Calculated properties

r2SCAN+rVV10 run on La5Si2Bi2 [Cmce] finished: net spin moment = 0.25 μB/atom
r2SCAN+rVV10 run on La2CoGaO6 [R-3] finished: net spin moment = 0.00 μB/atom
r2SCAN meta-GGA run on DyNi4Si [Cmmm] (remark: 4f moments left out) finished: net spin moment = 0.00 μB/atom
HSEsol run on Cu2TiSe3 [C2/m] finished: net spin moment = 0.00 μB/atom